Calculated properties

HfO2(001) (monoclinic, fluorinated, bridging F: 7.6 nm⁻²), N atom (bonded to 2 C and Hf; one of 2 alike) of intact adsorbed Hf(NMe2)4, at a coverage of 0.95/nm² by r2SCAN+rVV10 (remark: one of several forms of this termination; the surface is metastable, as it has a lower form) -> d_N-C 1.45 Å, d_N-Hf 2.04 Å, perpendicular height above the outermost heavy atom of the adsorbate-free substrate 2.7 Å